{"formula": "OsAl", "sg": "Pm-3m", "case": "F interstitial migration, F surrounded by 2 Al and 3 Os at the rate-determining saddle point for three-dimensional diffusion", "xc": "DFT (r2SCAN)", "remark": "rough, from a coarse k-mesh", "defect relaxation volume [Å³]": 13.6}
{"formula": "InGaZnO4", "sg": "P2/m", "case": "complex formed by a Ga monovacancy and a Hf dopant on an In site, cation-ordered structure, lowest-energy configuration for each charge state", "xc": "DFT (r2SCAN)", "remark": "not checked against measurements", "relaxation volume for q = -2, E_F at the VBM [Å³]": 0.0, "trace of the relaxation volume tensor for q = -2, E_F at the CBM [Å³]": -6.3, "dΔE_f/dε for (001) in-plane biaxial strain (positive in tension), q = -2, ε_F = 0 at the VBM [meV/%]": -211, "formation energy strain slope, uniaxial tension ∥ [100], q = -2, E_F − E_VBM = 0 [meV/%]": -26}
{"formula": "low quartz (SiO2)", "case": "Ir dopant on a Si site, minimum-energy configuration at every charge state", "xc": "hybrid DFT (HSE06)", "remark": "not checked against measurements", "relaxation volume for q = +1, E_F at the VBM [Å³]": -1.3, "trace of the relaxation volume tensor for q = +1, E_F at the CBM [Å³]": 15.5, "dΔE_f/dε for (001) in-plane biaxial strain (positive in tension), q = +1, ε_F = 0 at the VBM [meV/%]": 33, "strain sensitivity of the defect formation energy under [100] uniaxial tensile stress, signed minimum over orientations (q = +1, Fermi level at VBM) [meV/%]": -2, "upper limit over orientations of the formation energy vs. tensile strain slope, uniaxial stress along [100], charge +1, Fermi energy at the valence band edge [meV/%]": 50}
{"formula": "tetragonal MoSi2", "case": "Ga dopant on a Si site", "xc": "DFT-PBEsol", "remark": "not checked against measurements", "defect relaxation volume [Å³]": 2.1, "slope of the defect formation energy versus biaxial strain in the (001) plane (tensile positive) [meV/%]": 5, "strain derivative of the defect formation energy under uniaxial tension along [100] [meV/%]": 2}
{"formula": "wurtzite GaN", "sg": "P6_3mc", "case": "complex formed by a Li dopant on a Ga site and a B dopant on a Ga site, minimum-energy configuration at every charge state", "xc": "DFT (r2SCAN)", "remark": "not checked against measurements", "relaxation volume for q = -2, E_F at the VBM [Å³]": -11.6, "trace of the relaxation volume tensor for q = -2, E_F at the CBM [Å³]": -23.1, "dΔE_f/dε for (001) in-plane biaxial strain (positive in tension), q = -2, ε_F = 0 at the VBM [meV/%]": 254, "strain sensitivity of the defect formation energy under [100] uniaxial tensile stress, signed minimum over orientations (q = -2, Fermi level at VBM) [meV/%]": 59, "upper limit over orientations of the formation energy vs. tensile strain slope, uniaxial stress along [100], charge -2, Fermi energy at the valence band edge [meV/%]": 105}
{"formula": "A-type La2O3", "case": "Bi dopant on a La site, minimum-energy configuration at every charge state", "xc": "DFT (r2SCAN)", "remark": "not checked against measurements", "relaxation volume ΔV_rel of the 0 charge state [Å³]": -0.2, "biaxial strain coefficient of the formation energy, (001) plane, tensile strain positive, charge state q = 0 [meV/%]": 14, "strain coefficient of the formation energy for uniaxial stress along [100], tension positive, charge state q = 0 [meV/%]": 3}
{"formula": "B2 RuAl", "sg": "Pm-3m", "case": "Rh dopant on an Al site", "xc": "DFT (r2SCAN)", "remark": "not checked against measurements", "defect relaxation volume [Å³]": 2.0, "slope of the defect formation energy versus biaxial strain in the (001) plane (tensile positive) [meV/%]": -29, "strain derivative of the defect formation energy under uniaxial tension along [100] [meV/%]": -10}
{"formula": "4H-SiC", "case": "interstitial Pt, minimum-energy configuration at every charge state", "xc": "DFT (r2SCAN)", "remark": "not checked against measurements", "relaxation volume ΔV_rel of the 0 charge state [Å³]": 22.3, "biaxial strain coefficient of the formation energy, (001) plane, tensile strain positive, charge state q = 0 [meV/%]": -703, "strain derivative of the defect formation energy for uniaxial stress along [100] (tensile strain positive), charge state 0, minimum over defect orientations [meV/%]": -358, "dE_f/dε for uniaxial stress ∥ [100] (ε > 0 in tension, q = 0, max. over orientations) [meV/%]": -204}